Simulation summary

r2SCAN+rVV10 run on AsP5 (Cm) finished: effective mass of electrons = 0.38 m_0
DFT-r2SCAN run on Ru2B3 (P63/mmc) finished: electron occupation of the 4d subshell per ruthenium atom = 7.1, centre of gravity of the occupied Ru 4d states with respect to the Fermi energy = -4.13 eV, electron occupation of the 2p subshell per boron atom = 2.3, centre of gravity of the occupied B 2p states with respect to the Fermi energy = -5.31 eV
DFT-r2SCAN run on NbV3C2P2 (P3m1) finished: average partial charge on niobium by Bader partitioning = 1.51 e, average partial charge on vanadium by Bader partitioning = 1.40 e, average partial charge on carbon by Bader partitioning = -1.74 e, average partial charge on phosphorus by Bader partitioning = -1.11 e
DFT-r2SCAN run on MnPt2 (Cmcm) finished: reflectivity at 450 nm = 61 %, reflectivity at 550 nm = 61 %, reflectivity at 633 nm = 61 %, reflectivity at 650 nm = 62 %